DFT results

crystal & system & functional & work function [eV] \\
\hline
Sr2CuO2I2 & 2D sheet, -0.5% biaxial strain in its plane & GGA-PBEsol & 6.28 \\
hafnium pentatelluride & 2D sheet, +1.5% biaxial strain in its plane & GGA-PBE & 4.56 \\
MoReS4 & 2D sheet & GGA-PBEsol & 4.54 \\
ZrSnSe4 & 2D sheet & GGA-PBE & 5.82 \\